Simulation summary

crystal	space group	theory	electron mean free path at 300 K [nm]
Hf4Si3AsTe4	P-42m	phonons alone in PBEsol, at 300 K	16.6
Zr2CH2	P-3m1	phonons alone in PBEsol, at 300 K	29.8
C2 Ho1 Ni1	Amm2	phonons alone in PBEsol, at 300 K	4.1
Na2TaWO6	R-3	phonons alone in PBEsol, at 300 K	18.1
B2 C2 O1 Ti4	P-3m1	phonons alone in PBEsol, at 300 K	15.2
LiCuSb	F-43m	phonons alone in PBEsol, at 300 K	13.9
NiCuAl3	Cmcm	phonons alone in PBEsol, at 300 K	22.9
As1 Ge1 Te3	P2_1/m	phonons alone in PBEsol, at 300 K	3.7